First-principles data

crystal	symmetry	functional	conduction-band effective mass [mₑ]
Ca₈PtN₄	F-43m	r2SCAN	1.80
vanadium(III) oxyfluoride	Pnma	r2SCAN+U	5.90
La₆MnBr₁₀	P-1	r2SCAN+rVV10	21.00
LiCdInO3	P21/m	r2SCAN	0.30
Li4HgSb2	R-3m	r2SCAN+rVV10	0.42
CeZrN₂Te	P2₁/m	r2SCAN	14.00
C₈H₁₄F₂O₅	P-1	r2SCAN+rVV10	4.00
WO(P₂O₇)	Pnma	r2SCAN+rVV10	1.40